First-principles data

Compound	Symmetry	Method	Remark	Excess enthalpy over a mechanical mixture of P-31m AlSiO3 and P-31m AlSiS3 [meV atom⁻¹]
Al2Si2S5O	Cm, no. 8	LAK	-	78.77
Al2Si2S3O3	P1	DFT-HSE06	doubtful: the cell and its end members may not have kept one structure	119.1
Al2Si2SO5	Cm, no. 8	LAK	-	78.69